Computed values

PET-OMat-S (machine-learned potential) gives the (001) surface plane of orthorhombic InCa2N [Cmcm, no. 63] (t_film = 10.0 Å) a specific surface energy of 0.5 J/m2.
DFT (r2SCAN) gives the (010) surface plane of lautite (CuAsS) [Pnma, no. 62] (t_film = 3.8 Å) a vacuum work function of 5.1 eV.